GaZnRuIr in F-43m, -1% biaxial strain in the (110) plane by DFT-r2SCAN -> volume 13 Å³ per atom
TiSeS₄ in P2/m, -1.2% biaxial strain in the (100) plane by HSE06+D3 -> calculated band gap 1.0 eV
Co₇Cu₅ in P3m1 by DFT-PBEsol (remark: doubtful) -> lattice constant c 24.58 Å
ordered Mg₀.₈Zn₀.₂S₀.₂Se₀.₈ in P1 by DFT-r2SCAN -> mean electron mass 0.21 electron masses
filled skutterudite Os₄CaSb₁₂ in Im-3 by DFT-PBEsol -> density 9.286 g/cm³, mean distance to the nearest neighbour 2.675 Å, lattice constant a 9.318 Å, mean distance from the Os site to its 6 nearest neighbours 2.624 Å
FeMnYSi₂ in F222, at 6 GPa by DFT-r2SCAN -> density of states within about 0.4 eV of the Fermi level 0.504 states/eV per atom, spin polarisation near the Fermi level -29.24 %, largest spin moment on one atom 2.409 μB
CuRh₈ in I4/mmm, at 4 GPa by DFT (LDA) -> density of states within about 0.2 eV of the Fermi level 1.658 states/eV per atom
cinnabar-type HgSe, at 2 GPa by DFT (LDA) -> hole mass (harmonic mean over directions) 0.476 m_e [lab value: HgSe (zinc blende, F-43m) at ambient pressure: hole mass 0.78 m_e (single value)]